## Gd₃InO₆ in R3̄
r2SCAN+rVV10 results
enthalpy of formation: -3.3 eV/atom

## Cu2HgSiTe2Se2 in Fmm2, temperature: 300
Boltzmann equation in the hybrid HSE06 results
average lattice thermal conductivity at 300 K from the Boltzmann transport equation (HSE06): 0.98 W/(m K)
lowest directional lattice thermal conductivity at 300 K from the Boltzmann transport equation with HSE06: 0.83 W/(m K)
HSE06 Boltzmann-transport lattice thermal conductivity anisotropy (highest/lowest direction) at 300 K: 1.32
mean frequency-normalised phonon linewidth at 300 K from HSE06 Boltzmann transport: 4.70 %
coherence fraction κC/κL at 300 K (HSE06, BTE): 11.00 %

## Zn₄Te₃Se in P4̄3m
G0W0@r2SCAN results
G₀W₀ onset energy for fast impact ionization by hot electrons: 6.76 eV
calculated G0W0 band gap used for the impact ionization rates: 2.26 eV
onset energy of fast impact ionization for holes (G0W0): 10.9 eV
G0W0 electron lifetime at 15 eV above the CBM: 0.59 fs

## ZnS in F4̄3m, temperature: 300, grain: 20, mass of: S, mass: 65.4
Boltzmann equation in PET-MAD, on a structure that the potential relaxed and DFT didn't, with S's mass set to 65.4 results
wave-like tunneling fraction of κL at 300 K from the Boltzmann transport equation with a machine learning potential and one element's atomic mass altered: 1.11 %
Γ_4ph/Γ_total of heat-carrying modes (300 K, MLIP-based BTE, modified mass for one element): 13.4 %
phonon MFP at 50% κL accumulation at 300 K from the MLIP-based BTE with the atomic mass of one element modified: 108.6 nm
a-axis lattice thermal conductivity at 300 K (BTE, machine-learned potential, atomic mass of one element modified): 25.18 W/(m K)
lattice thermal conductivity along the b axis at 300 K from the Boltzmann transport equation using a machine-learning potential with the atomic mass of one element changed: 25.18 W/(m K)
c-axis κL at 300 K (MLIP, phonon BTE, one element's mass modified): 25.18 W/(m K)

## Ta₂V₂C₃ in C2/m
r²SCAN results
mass density: 10.47 g cm⁻³
signed distance to the hull of all other phases (positive above): 1 meV/atom
electronic DOS g(EF): 0.51 per eV per atom

## orthorhombic Cu₂ZnSiS₄, (0 1 0) slab
r²SCAN results
valence band maximum below the vacuum level: 5.1 eV

## Zr₂Zn in I4/mmm, (0 0 1) slab
r2SCAN+rVV10 results
surface formation energy: 1.8 J/m^2

## Mg₃Nb₆O₁₁ in P3̄m1
r2SCAN with independent particles and HSE06's gap, at long wavelengths results
zero-frequency birefringence at the independent-particle level: 0.176
n(0) (IPA): 2.78